Compound  Space group  Case  Method  Result
BiMn3O6  P-1, #2  -  r2SCAN  formation energy -1.8 eV per atom
LiMnMoO4F  Cc  -  r2SCAN  magnetic moment 0.0 μB per atom
ScV2Pd4Sb4(1 0 0) surface  I-42m, #121  -  r2SCAN  surface energy 1.1 J/m²
Cu2NiO3(1 0 -1) surface  C2/m, #12  -  r²SCAN+U  surface energy 0.6 J/m²
Mn5Al2Si3  C2/m, #12  -  r2SCAN  largest atomic moment 2.88 μB; magnetisation 0.00 T; size of the spin polarisation at Fermi level 0.00 %; lead of parallel spins over the best other order -47 meV per magnetic atom
CaNb4Pd2  Cmmm  -  r2SCAN  volume 18 Å³ per atom
Ti2FeRh2Sn2  R3m  double counting: fixed, bands: r2scan, kelvin: 600  r²SCAN+DMFT at 600 K with a fixed double counting, paramagnetic  paramagnet's gap by DMFT 0.0 eV; paramagnet's largest lasting local moment along one axis by DMFT 0.17 μB; largest instantaneous local moment along one axis by DMFT 1.69 μB
MgBe8C3N2  P-3m1  -  r²SCAN+rVV10  formation energy -0.6 eV per atom
TlSe-type TlInTe2  -  -  DD-r²SCANH with spin-orbit coupling  excess of the least direct gap over the band gap by DD-r2SCANH 0.08 eV
SrLa2CuO5  C2/m, #12  -  r2SCAN  volume 16 Å³ per atom
La2CuO4  Cmce  -  HSE06  calculated least direct gap 3.48 eV
wurtzite AlP  P6_3mc, #186  -  AFQMC on cohesion (against r²SCAN+rVV10)  correction by AFQMC to the cohesive energy -0.06 eV per atom